YAgSn (#187) by r²SCAN → mean atomic volume 23.8 Å³ per atom
HfTiGe2O8 (#82) by r²SCAN → formation energy from the elements -2.63 eV/atom
InGa2AlSb4 (#82), +3% uniaxial strain along [110] by GGA-PBEsol → mean atomic volume 30.5 Å³ per atom
K6Au2IBr3 (#5) by r²SCAN → lowest ω_opt(Γ) (< 0 if imaginary) 33.61 cm⁻¹, direction-averaged optical dielectric constant 2.911, static refractive index n(0) averaged over directions 1.706
RhPdCuAl (#216), at 6 GPa by r²SCAN → mean atomic volume 12.8 Å³ per atom
Cs2TiF6 (Fm-3m) by GGA-PBEsol → photon energy at which the absorption coefficient reaches 10 μm⁻¹ 5.296 eV, optical reflectance for 589 nm light 5.883 %, optical constant n at 589 nm 1.640, k at 589 nm 0.000, optical constant n at 193 nm 1.518, k at 193 nm 0.345
BaZnGa (#187) by GGA-PBEsol → θD from the mean sound velocity 179.6 K
VSnO4 (#65) by PBEsol+DMFT → largest persistent d-electron local moment in the paramagnet 1.004 μB, largest instantaneous d-shell moment m_inst 1.534 μB
Lu4Pd3PtBi4 (#215) by r²SCAN → polycrystalline longitudinal elastic wave velocity vl 3.567 km s⁻¹, aggregate shear-wave velocity VS 1.898 km s⁻¹, θD from the mean sound velocity 218.6 K
Rb2K2BeAsP (#160) by r²SCAN+D4 → εs 7.7
HfPd2Al (#194) by PET-MAD-S 1.6 (machine-learned potential) (remark: without LO-TO splitting) → highest optical phonon frequency at Γ 322 cm⁻¹
MoCo (#123), +2% biaxial strain in the (001) plane, other dimensions held by GGA-PBEsol (remark: without LO-TO splitting) → highest optical phonon frequency at Γ 214 cm⁻¹
Hf2Au3Zn (#99) by AM05 (remark: doubtful: it includes the strain energy of another functional's geometry) → formation energy from the elements -0.41 eV/atom
K2NiF4-type calcium orthosilicate by GGA-PBEsol → lowest ω_opt(Γ) (< 0 if imaginary) 193.2 cm⁻¹
LaYSbC2 (#107), on the lattice of LaYSbO2 by r²SCAN → calculated band-gap energy 0.00 eV
CoMnB (#69) by r²SCAN+rVV10 → mean atomic volume 8.8 Å³ per atom
Sr2LaRu3O9 (P-3m1) by HSE06 → mean atomic volume 12.2 Å³ per atom
NbTaC2 (#166) by rev-vdW-DF2 → mean atomic volume 11.2 Å³ per atom
MgYAuGa (F-43m) by PET-OMat-S (machine-learned potential) → formation energy from the elements -0.64 eV/atom
Y2AlSi3 (Imm2) by BEEF-vdW → density of states within about 0.2 eV of the Fermi energy 0.427 states/eV per atom
MnZnGa (#129) by HISS → magnetic moment 1.35 μB/atom
SrMgAgBi (#216) by GGA-PBEsol → bulk modulus B 42 GPa
Ag2HgGeS3Se (#8) by HSE12s → bulk modulus B 55 GPa
Ca6SnO8 (#225), on the lattice of Cd6SnO8 by GGA-PBEsol → calculated band-gap energy 3.44 eV